Computed values

Formula & Case & Method & Remark & Isotropic ¹¹B hyperfine coupling a [MHz] & Axial ¹¹B hyperfine coupling b (A∥ = a + 2b) [MHz] & Quadrupole coupling eQVzz/h of ¹¹B [MHz] & Net spin on the atom (in its Voronoi cell) [electrons] \\
\hline
h-boron nitride & C_{B}–H_{i} pair, at the measured lattice, charge +1, spin 1/2, about C3v symmetry, nucleus: B with 3 N at 1.43 to 1.47 Å, 2.9 Å from the atom with the most spin, mean of 6 alike & DD-PBE0 on HSE06 geometries & this charge is never the stable one & -6.33 & 1.01 & 3.58 & -0.001 \\